PBE run on chalcopyrite ZnGeAs2(110) (I-42d, no. 122), d_slab = 6.1 Å finished: CBM depth below vacuum = 4.84 eV [observed: ZnGeAs2 (chalcopyrite, I-42d): electron affinity 4.2 eV]